First-principles data

harmonic transition-state theory on r2SCAN+rVV10//rev-vdW-DF2 predicts that the reaction Si2H6* + Cl* → SiH3SiH2* + HCl* on Ni/Si-terminated NiSi(010) (axes b < a < c) (remark: the same calculation in rev-vdW-DF2 missed its lab check on barriers; an adsorbate has partly split; the barrier may be far too high, as the path may not begin at the reactant's lowest pose) has a log10 of the forward rate constant in s⁻¹ (200 °C, per site at unit coverages) of 0.0, a log10 of the forward rate constant in s⁻¹ (300 °C, per site at unit coverages) of 2.3 and a log10 of the forward rate constant in s⁻¹ (400 °C, per site at unit coverages) of 3.9.

r2SCAN+rVV10 gives Ti_4 on single-layer MoTe2 (lowest-energy geometry found, no chemical reaction with the support) (remark: this method missed its lab check; rests on an intact structure that is metastable against reacting with the surface) a binding energy per atom against isolated adatoms (positive if bound) of 0.98 eV, an energy to detach one atom as an isolated adatom of 1.45 eV, an energy per atom relative to the bulk metal of 2.08 eV, a binding energy per atom against free atoms (positive if bound) of 2.80 eV and an energy to split into adsorbed clusters of 2 and 2 atoms of 2.36 eV.

r²SCAN predicts that one hydrogen atom introduced into the amorphous W4N structure (single cell, lowest-energy site, W neighbors at 1.88, 1.94 and 1.96 Å) (remark: a learned potential made the glass) has a vibrational frequency of H in the fixed host (lowest of three modes) of 750 cm⁻¹, a vibrational frequency of H in the fixed host (middle of three modes) of 1132 cm⁻¹ and a vibrational frequency of H in the fixed host (highest of three modes) of 1365 cm⁻¹.

RPBE//rev-vdW-DF2 predicts that the surface reaction Ir(CH2CHCH2)* + O* ⟶ Ir(CH2CHCH)* + OH* on the Ir(100) slab (remark: this method puts whole depositions too far uphill) has a reaction energy (each species adsorbed separately) of -0.32 eV.

collision-limit rate theory on ωB97M-V//ωB97X-D3(BJ) gives gas-phase CuI + CH3CH(CH3)OH ⟶ Cu(CH3CH(CH3)O) + HI (remark: this method missed its lab check on rates; no saddle was found, and the real rate may be far lower; the pair may be trapped as a complex) a log10 of an upper bound on the reaction probability per collision (100 °C, high-pressure limit) of -23.6, a log10 of an upper bound on the reaction probability per collision (200 °C, high-pressure limit) of -18.8, a log10 of an upper bound on the reaction probability per collision (300 °C, high-pressure limit) of -15.7 and a log10 of an upper bound on the reaction probability per collision (400 °C, high-pressure limit) of -13.5.

PBE0-D3(BJ)/SMD//B3LYP-D4 gives OH⁻-mediated scission of the Si-Si σ bond in SiF3-SiH2CH3 in water (cluster model of carbon-doped silicon) (with 3 extra explicit water molecules and 1 M etchant, via an associative route) (remark: this method missed its lab check; the change with temperature is unreliable) a log10 of the Eyring rate per bond in s⁻¹ (80 °C, 1 mol/L of etchant) of -1.1.

RPBE-D3//r2SCAN+rVV10 gives RuO4 on hydroxylated β-phase Ga2O3(010), 5.8 terminal and 5.8 bridging OH per nm² (molecular adsorption, coverage 0.73 nm⁻²) (remark: not checked against measurements) an adsorption energy (negative if bound) of -0.51 eV.

PBEsol on r2SCAN+rVV10 geometries gives a freestanding ZrO2 membrane with (111) faces and 6 cation layers, derived from the monoclinic P21/c polymorph (bare, 1 Ti replacing Zr per 49 Å² cell, dopants in the middle layers of the film) (remark: not checked against measurements) a solution energy (taking up rutile TiO2 and giving off monoclinic ZrO2) of 0.302 eV per Ti and a magnitude of the change on doping in the vacuum-level step of 0.18 eV.

HISS predicts that a Si dangling bond (backed by three C) near the interface of SiO2 on the polar faces of 4H-SiC (model 3) (0.6 Å into the 4H-SiC from interface 1, the Si face, (0001), of 4H-SiC against SiO2, total charge 0, reaction: Si• + H2 → Si-H + H) (remark: one path at one site in one model; the same calculation in HSE06 missed its lab check) has a reaction energy from separated reactants to separated products of 0.59 eV.

ωB97M-V/SMD//B3LYP-D4 with 12 explicit outer waters gives [RuO2(C2H3O2)(OH)(H2O)](aq) (trigonal bipyramidal, triplet, ligand bound by 1 carboxyl O; ligand, in any protonation state: acetate) a total intrinsic atomic orbital charge on the outer waters of 0.20 e.

r2SCAN on r2SCAN+rVV10 geometries gives an N atom (in C7H11NZr; bonded to 2 C and Zr; accepting an H bond from O) of the adsorbed product of the step O-H* + O-Zr(C5H5)(NMe2)2* → (O)2Zr(C5H5)(NMe2)* + HNMe2 (earlier: ZrCp(NMe2)3 binds at O-H and loses NMe2 as HNMe2) on hydroxyl-covered hexagonal La2O3(0001) bearing 10.0 OH groups per square nanometer (at a coverage of 0.83/nm²) (remark: one of several forms of this termination; the surface is metastable, as it has a lower form; the product may have lower forms) a Bader charge of N (ground state) of -1.27 e.

RPBE//rev-vdW-DF2 gives the reaction SiH3N(CH3)2* → N(CH3)2* + SiH3* on Si-terminated tetragonal MoSi2(112) precovered with 3.6 (Cp) per nm² (A = 1.65 nm²) (remark: the layer rearranges into a higher form than its reference, and a lower one may exist; the search may have missed a lower arrangement of the layer; the reactant is unbound in this method, so this means little) an activation barrier from the adsorbed reactant of 2.53 eV.